DFT results

## N3Sr2 in Cc, treated as non-magnetic
r2SCAN meta-GGA results
average volume per atom: 17 Å^3/atom

## Ni12Si6Y in R-3m
GGA-PBE results
magnetic moment: 0.0 μ_B/atom